Calculated properties

We ran DD-PBE0 on HSE06 geometries on a La-for-Zr substitution (La<sub>Zr</sub>) in monoclinic zirconium dioxide (No. 14) (charge +2, spin 3/2, about C1 symmetry, nucleus: Zr with 7 O at 2.01 to 2.35 Å, 7.51 Å from the atom with the most spin) (remark: a lower, rearranged state exists; the isotropic part lacks core polarization) and found that its Zr-91 spin-dipolar hyperfine constant A<sub>dip</sub> (A∥ = A<sub>iso</sub> + 2A_dip) is -0.44 MHz.

We ran r2SCAN on an O atom (bonded to 3 In and 1 Zn; 3.90 Å from the defect) at interstitial H (charge -1; as H on metal; nearest metals In at 1.9 Å, In at 2.0 Å, Ga at 2.7 Å, In at 3.1 Å and Zn at 3.2 Å) in non-crystalline In–Ga–Zn oxide with [In]:[Ga]:[Zn] = 2:3:1 (remark: such values missed their lab check; a learned potential made the glass; usually not the lowest form at this charge; includes a lasting rearrangement of the glass) and found that its oxygen-17 quadrupolar coupling C_Q is -2.49 MHz and its η (EFG) is 0.30.

When a F–Y defect pair (F<sub>O</sub>–Y<sub>Hf</sub>) in polar orthorhombic hafnia (No. 29) (charge +1, spin 1/2, on the O site with 3 Hf at a mean 2.10 Å, about C1 symmetry, nucleus: Hf with 7 O at 2.09 to 2.23 Å, 2.12 Å from the atom with the most spin) is calculated with r2SCAN on HSE06 geometries (remark: the electron may be partly the host's own), the ∫(ρ↑ − ρ↓) dV over the atom's Voronoi cell is -0.011 electrons.

When Ta at the Σ3 (111)[1-10] symmetric tilt grain boundary in fcc Ir (one solute atom per 0.77 nm²) is calculated with r2SCAN (remark: this method missed its lab check), the E<sub>seg</sub>,min (from a bulk Ir substitutional site, negative if bound) is -0.11 eV.

We ran r2SCAN on an In atom (bonded to 6 O; 2.71 Å from the defect) at an O vacancy holding two H (charge +2; as one H on metal and a hydroxyl; the missing O was bonded to 3 In and 1 Zn; nearest metals In at 2.1 Å, In at 2.3 Å, Zn at 2.3 Å, In at 2.6 Å and Ga at 3.3 Å) in non-crystalline In–Ga–Zn oxide with [In]:[Ga]:[Zn] = 4:1:1 (remark: not checked against measurements; a learned potential made the glass; without the cell's charged background, about 0.2 eV higher per unit of positive charge; with the core hole its sign may differ) and found that its initial-state chemical shift of the In 1s binding energy from its mean in the defect-free film is -0.18 eV and its In 1s BE shift (initial state only, same atom, defective minus pristine) is 0.41 eV.

When the reaction Al(Me-amd)Cl2* → Al(Me-amd)Cl* + Cl* on Al-terminated Ni2Al3(10-11) (Me-amd: N,N'-dimethylacetamidinate) is calculated with harmonic transition-state theory on rev-vdW-DF2 (remark: this method missed its lab check on barriers; the barrier may be far too high, as the path may not begin at the reactant's lowest pose), the log10 of the forward rate constant in s⁻¹ at 200 °C is 8.1, the log10 of the forward rate constant in s⁻¹ at 300 °C is 9.2, the log10 of the forward rate constant in s⁻¹ at 400 °C is 9.9, the 300 °C reverse rate constant per site at unit coverages, log10(k/s⁻¹) is 5.1 and the log10 of the reactive sticking coefficient at 300 °C is 0.0.

We ran harmonic transition-state theory on optB88-vdW//rev-vdW-DF2 on the reaction of adsorbed RhCl(CO)<sub>2</sub> with adsorbed Al to give adsorbed Rh(CO)<sub>2</sub> and adsorbed AlCl on Rh(211) pre-covered with 5.6 Al atoms per nm² (slab area 1.07 × 10⁻¹⁴ cm² per cell) (remark: the same calculation in rev-vdW-DF2 missed its lab check on clean surfaces' barriers; a ligand is bound by another atom than usual; an adsorbed state may be short-lived; it may split as it lands; may be too fast, as any rise to the separated fragments isn't counted) and found that its log10 of the forward rate constant in s⁻¹ at 200 °C, per site at unit coverages is 11.2, its log10 of the forward rate constant in s⁻¹ at 300 °C, per site at unit coverages is 11.5 and its log10 of the forward rate constant in s⁻¹ at 400 °C, per site at unit coverages is 11.7.

We ran harmonic transition-state theory on optB88-vdW//rev-vdW-DF2 on the surface reaction AlH(CH<sub>3</sub>)<sub>2</sub>(ads) → Al(CH<sub>3</sub>)<sub>2</sub>(ads) + H(ads) on Al/Co-terminated CoAl(110) initially covered with CH<sub>3</sub> at 6.6 per nm² (slab area 0.91 × 10⁻¹⁴ cm² per cell) (remark: the same calculation in rev-vdW-DF2 missed its lab check on clean surfaces' barriers) and found that its log10 of the reactive sticking probability at 300 °C, assuming no blocking by the layer is 0.0.

We ran r2SCAN+rVV10 on the reaction 1/2 S2(g) → S(surface) on Cu(100) slab, initially bare, with S surface coverage of 1.0 atoms per square nanometre (periodic surface cell, 1.01 nm² in area) (remark: this method missed its lab check) and found that its integral reaction energy at this coverage, averaged from zero coverage is -2.86 eV.

When Rh migration by the vacancy mechanism in NiSi2 (Fm-3m) (on Si's site, paired with a vacancy of Si) is calculated with r2SCAN (remark: not checked against measurements; a lower, disordered structure isn't counted; may not be converged with the cell's size), the solute–vacancy binding energy (positive = attractive) is -0.29 eV.

When FE PbZr<sub>0.5</sub>Ti<sub>0.5</sub>O<sub>3</sub> (tetragonal, P4mm, (001) orientation) between the Rh-terminated faces of two RhAl(001) electrodes shorted together (16 cation planes thick, ending in (Zr,Ti)O2 below and PbO above, ordered alloy, CsCl-type RhAl strained to fit the film, abrupt single-domain model, polarized toward the top interface) is calculated with r2SCAN+rVV10 (remark: not checked against measurements; the electrode is strained by up to 5.2%), the out-of-plane polarization ratio P<sub>mid</sub>-film/P<sub>bulk</sub> is 97 %.

We ran r2SCAN on the recoil ejection of MoCl from the surface of initially bare Mo(110), then modified (added Cl: 4.8 per nm²) (kick along the outward normal to the group MoCl as a whole with ligands that it shared with its neighbours, which has 10 Mo-Mo, 1 Mo-Cl and 2 Cl-Mo bonds to the surface and whose Mo lies 1.82 Å below the highest atom, 0.84 nm² cell at 0 K) (remark: this method missed its lab check on differences between elements' cohesive energies) and found that its energy required to fully detach neutral MoCl without re-optimisation of either fragment is 8.23 eV.

We ran PBEsol on HSE06 geometries on a N–Zn defect pair (N<sub>O</sub>–Zn<sub>In</sub>) in bixbyite indium(III) oxide (charge +3, spin 1/2, on the In site with 6 O at a mean 2.19 Å, about C1 symmetry, nucleus: N with 2 O at 1.33 Å and 1 Zn at 1.93 Å, part of the defect and with the most spin) and found that its ¹⁴N isotropic hyperfine coupling constant is 25.3 MHz, its axial part b of the ¹⁴N hyperfine interaction (A∥ = a<sub>iso</sub> + 2b) is 31.5 MHz, its C<sub>Q</sub>(¹⁴N) is 4.67 MHz and its ∫(ρ↑ − ρ↓) dV over the atom's Voronoi cell is 0.520 electrons.

When Al(CH3CH(CH2)CH3)2(Me-amd) adsorbed on Al/Cu-terminated η2-CuAl(001) (axes b < c < a) (Me-amd: N,N'-dimethylacetamidinate) is calculated with optB88-vdW//rev-vdW-DF2 (remark: the same calculation in rev-vdW-DF2 missed its lab check; some starts fell apart, so it may be short-lived), the E<sub>ad</sub> (negative = bound) is -2.27 eV and the E<sub>f</sub> (vs. Al(s), CH<sub>4</sub>(g), NH<sub>3</sub>(g), H<sub>2</sub>(g)) is 5.83 eV.

We ran rev-vdW-DF2 on the band of the O-H stretch of hydrogen-bonded OH bonded to two Zn (one mode per cell) at the reacting site after the step O-H* + O-ZnEt* → (O)2Zn* + C2H6 (earlier: ZnEt2 binds at O-H and loses Et as C2H6) on amorphous InGaZnO4 with 6.9 OH per nm² (1.2 nm² cell) (remark: not checked against measurements; one small patch, and a learned potential made the glass; the product may have lower forms) and found that its infrared band strength per cell for out-of-plane polarisation is 20 km/mol.

We ran HSE06 on r2SCAN geometries on an O atom (bonded to 2 In and 1 Ga; 3.25 Å from the defect) at an O vacancy (charge 0; the missing O was bonded to 1 In and 2 Ga; nearest metals In at 1.7 Å, Ga at 1.8 Å, Ga at 2.6 Å, Ga at 3.1 Å and In at 3.8 Å) in non-crystalline In–Ga–Zn oxide with [In]:[Ga]:[Zn] = 3:2:1 (remark: such values missed their lab check; a learned potential made the glass) and found that its oxygen-17 quadrupolar coupling C_Q is 5.03 MHz.